Calculated properties

4H-SiC (P6₃mc), (Fᵢ–Si_C) defect complex, k configuration on the C sublattice, M(q = +3) = 0 μ_B, M(q = +2) = 1 μ_B by HSE06 + one-dimensional multiphonon theory (remark: one charge is never the lowest (negative U); the repulsion is overstated; such values missed their lab check badly, and real capture can be far faster) => hole-capture cross section of the +2 charge state at 300 K, direct multiphonon process 3.8e-21 cm², hole-capture cross section of the +2 charge state at 150 K, direct multiphonon process 4.7e-23 cm², hole-capture cross section of the +2 charge state at 450 K, direct multiphonon process 3e-20 cm², nonradiative hole capture coefficient at 300 K, direct multiphonon emission, for a centre initially in charge state +2 3.4e-14 cm³/s, Ea(σp) near 300 K, q = +2 before capture 0.15 eV
oxygen-transfer redox reaction CuI(g) + N₂O(g) → CuOI(g) + N₂(g) by ωB97X-D3(BJ) => triplet-path TS entropy, step 1 of 2, at 298 K and 1 bar with respect to infinitely separated reactants -122.5 J/(mol K), zero-point vibrational energy contribution to the TS enthalpy for step 1 of 2 relative to the separated reactants, triplet path -3.8 kJ mol⁻¹
cubic diamond (C), (O_C–B_C) defect complex, charge 0, spin 1/2, about Cs symmetry, nucleus: C with 4 C at 1.53 to 1.55 Å, 2.32 Å from the atom with the most spin, mean of 2 alike by r2SCAN on HSE06 geometries (remark: in a test radical the isotropic part was over 25% off the all-electron value) => ¹³C isotropic hyperfine parameter a_iso 45.1 MHz, dipolar part of the ¹³C hyperfine interaction, (A∥ − A_iso)/2 4.72 MHz
α-Al2O3 (R-3c), vanadium (V, which isn't a vacancy) on Al's site, charge -1, spin 3/2, about C3 symmetry, nucleus: Al with 6 O at 1.81 to 1.98 Å, 3.52 Å from the atom with the most spin, mean of 3 alike by DFT-HSE06 (remark: the isotropic part lacks core polarization) => principal ²⁷Al hyperfine coupling of smallest magnitude 2.67 MHz, intermediate-magnitude principal value of the ²⁷Al hyperfine tensor 2.74 MHz, largest-magnitude principal component of A(²⁷Al) 4.35 MHz